Simulation summary

Within r²SCAN, Sr₂MnNi₃As₄ (P4̄m2) is found to have a site moments (Mn) of 3.85 μB. K₂NpGeTe₄ (P2/m) was studied in r²SCAN+rVV10, where its calculated band gap equals 0.60 eV. Fe6NiIr (P4/mmm) was studied in r²SCAN, where its nearest neighbours (Fe–Fe) equals 2.49 Å, its nearest neighbours (Fe–Ni) equals 2.49 Å and its nearest neighbours (Fe–Ir) equals 2.53 Å. Within r²SCAN+rVV10, Ag₂Cu₂Cl₅ (P2₁/m) is found to have an electron effective mass of 7.00 m_e. Mg2Pd5In (Pbam) was studied in r²SCAN, where its formation energy equals -0.66 eV/atom. Within r²SCAN, Ti2AlC (R3m) is found to have an elastic constant (C11) of 319 GPa, an elastic constant (C12) of 70.1 GPa, an elastic constant (C13) of 60.0 GPa, an elastic constant (C33) of 291 GPa, an elastic constant (C44) of 110 GPa and an elastic constant (C14) of -1.4 GPa. Bi₃WO₇ (C2) was studied in r²SCAN+U, where its electron density of states mass equals 5.9 m_e, its effective density of conduction states at 300 K equals 3.6e+20 per cm³, its distance to the next conduction band of its spin equals 0.01 eV, its hole mass equals 4.6 m_e, its hole density of states mass equals 3.8 m_e and its effective density of valence states at 300 K equals 1.9e+20 per cm³. Ni2CoSe6 (C2/m) was studied in r²SCAN+rVV10, where its magnetic moment equals 0.00 μB/atom. Within r²SCAN, Ti₂In₃ (P4/m) is found to have a calculated band gap of 0.00 eV. Within r²SCAN, Rh₃Pt₇ (C2/m) is found to have an elastic constant (C44) of 123 GPa, an elastic constant (C55) of 73.2 GPa, an elastic constant (C66) of 119 GPa, an elastic constant (C15) of 13.0 GPa, an elastic constant (C25) of -2.5 GPa and an elastic constant (C35) of -22.7 GPa. MgWFe₄ (F4̄3m) was studied in r²SCAN, where its shear modulus equals 97.0 GPa, its Young's modulus equals 240 GPa, its Poisson ratio equals 0.24, its density equals 9.15 g/cm³, its hydrostatic bulk modulus equals 153 GPa and its universal anisotropy index equals 0.18. Within r²SCAN, SrAu₆Ga₂ (C2/m) is found to have a resistivity times mean free path along worst axis of 19.4 ×10⁻¹⁶ Ω m². Ba₂Au₂Al₆Si₃ (I4mm) was studied in r²SCAN, where its nearest neighbours (Al–Si) equals 2.59 Å, its nearest neighbours (Au–Al) equals 2.59 Å, its nearest neighbours (Ba–Si) equals 3.36 Å and its nearest neighbours (Ba–Au) equals 3.40 Å. PdScTeO₆ (P4₂nm) was studied in r²SCAN, where its log moment slope with log volume equals -0.25 and its hydrostatic bulk modulus equals 172 GPa. Within r²SCAN, Ba₂PdPt (P2₁/m) is found to have an electrons per atom (filled shells, Ba 5p) of 6.0, a band centre from the Fermi level (filled shells, Ba 5p) of -13.53 eV, an electrons per atom (filled shells, Pd 4d) of 9.7, a band centre from the Fermi level (filled shells, Pd 4d) of -2.25 eV, an electrons per atom (filled shells, Pt 5d) of 9.5 and a band centre from the Fermi level (filled shells, Pt 5d) of -2.33 eV. Within r²SCAN, Sc5GeTe4 (I4/m) is found to have a colour CIELAB (L*) of 65, a colour CIELAB (a*) of -2, a colour CIELAB (b*) of 1 and a colour CIELAB (C*) of 2.